Calculated properties

DFT (r2SCAN) gives CoGe (cobalt monogermanide) (space group Pnma) an electronic DOS in a window of about ±0.4 eV centered on the Fermi energy of 0.742 states/eV per atom.
PET-OMat-S (machine-learned potential) gives nickel copper silicide (NiCu2Si) (space group I-4m2) a B0 of 165 GPa.
optPBE-vdW gives ordered BeCdSe0.5Te1.5 (space group Fmm2) a theoretical bandgap energy of 1.22 eV.
PET-OMAD-S (machine-learned potential) predicts that cadmium silver gallium telluride (Cd2AgGaTe4) (space group I-42m) has a Hill-averaged shear modulus GH of 16.15 GPa, a VRH Young's modulus of 43.14 GPa, a c11 of 57.78 GPa, a c12 of 37.08 GPa, a c13 of 36.84 GPa and a c33 of 56.14 GPa.
DFT (r2SCAN) predicts that Nb8TaW3 intermetallic (space group C2/m) has an electronic DOS in a window of about ±0.4 eV centered on the Fermi energy of 1.051 states/eV per atom, a Hill-averaged shear modulus GH of 35.09 GPa, a VRH Young's modulus of 99.56 GPa, a highest Γ-point phonon frequency of the simulation cell of 229.1 cm⁻¹, an enthalpy of mixing ΔH_mix from the I4/mmm end members Nb2W and Nb2Ta of 5.553 meV per atom and a Hill-averaged Poisson ratio of 0.419.
DFT (r2SCAN) gives ordered BaLaTe0.5S1.5 (space group Cm) a volume of 31.0 Å³/atom.
WC gives CuInSSe (space group Cc) (remark: doubtful: it includes the strain energy of another functional's geometry) a heat of formation of -0.46 eV per atom.
DD-r2SCANH+SOC gives Mg2Al3InO8 (space group Cm) a theoretical lowest direct band-gap energy E_dir of 6.835 eV.
HISS predicts that ordered MgS0.25Te0.75 (space group Amm2) has a theoretical bandgap energy of 2.83 eV.
hybrid DFT (HSE06) gives copper titanium arsenide (CuTi2As3) (space group P-4m2) an electronic DOS in a window of about ±0.2 eV centered on the Fermi energy of 0.311 states/eV per atom.
BEEF-vdW predicts that EuAgTeF (space group P4/nmm) (at the lattice parameters of EuAgSeF) has a maximum atom-resolved spin moment of 6.661 Bohr magnetons.
DFT (r2SCAN) gives SrSiSO6 (space group P312) a theoretical density of 4.064 g/cm^3, an average nearest-neighbor distance ⟨dNN⟩ of 1.777 Å, a lattice constant a of 4.598 Å, a lattice parameter c of 5.440 Å and a mean distance between the silicon site and the 6 closest atoms of 1.774 Å.
MACE-MPA-0 (machine-learned potential) gives rubidium potassium indium bromide (Rb2KInBr4) (space group P2/m) a Hill-averaged shear modulus GH of 6.09 GPa, a VRH Young's modulus of 15.86 GPa, a Hill-averaged Poisson ratio of 0.302, an aggregate compressional wave velocity VP of 2.547 km/s, a S-wave velocity of the polycrystalline material of 1.358 km/s and a Debye temperature from elastic constants of 131.5 K.
BLYP gives Ni6Ga4AlSn intermetallic (space group I4/mmm) (remark: doubtful: it includes the strain energy of another functional's geometry) a heat of formation of -0.13 eV per atom.
DFT-PBEsol predicts that Zr4GaN2S (space group P-6m2) has a B0 of 169 GPa.
r2SCAN+D3(BJ)-ATM gives SrSnN2O8 (space group C2/m) (remark: without LO-TO splitting) a top zone-centre optical mode of 1095 cm⁻¹.
DFT (LDA) predicts that ordered Zn0.4Cd0.6S0.6Se0.4 (space group R3m) has a harmonic average of the effective mass of holes over crystal directions of 0.266 m_0.
LC-ωPBE+SOC gives Cs2CdSeS (space group Ima2) a volume of 36.3 Å³/atom.
hybrid DFT (HSE06) gives Cd2Ge2AsP3 (space group C2) a heat of formation of -0.16 eV per atom.
BEEF-vdW gives Mg3PCl3 (space group Pm-3m) a Hill-averaged Poisson ratio of 0.219, an aggregate compressional wave velocity VP of 6.453 km/s, a S-wave velocity of the polycrystalline material of 3.869 km/s and a Debye temperature from elastic constants of 463.8 K.
DFT (r2SCAN) predicts that ordered Cd0.75Hg0.25S0.25Se0.5Te0.25 (space group Cm) has a CBM effective mass of 0.07 m_0.
Stillinger-Weber (force field) predicts that ordered CdS0.6Se0.4 (space group I-4m2) (ε_[001] = -1%, uniaxial) has a ΔE vs. the undeformed cell of 0.640 meV per atom and an axial stress under uniaxial loading (tensile positive) of -0.785 GPa.
DFT-PBEsol predicts that lead cadmium telluride (Pb3CdTe4) (space group P4/mmm) has a Hill-averaged shear modulus GH of 23.95 GPa, a VRH Young's modulus of 61.23 GPa, a c11 of 76.15 GPa, a c12 of 47.35 GPa, a c13 of 12.44 GPa and a c33 of 117.0 GPa.
vdW-DF3-opt2 gives Hf2ZrS4Te2 (space group P3m1) an electronic DOS in a window of about ±0.2 eV centered on the Fermi energy of 0.269 states/eV per atom.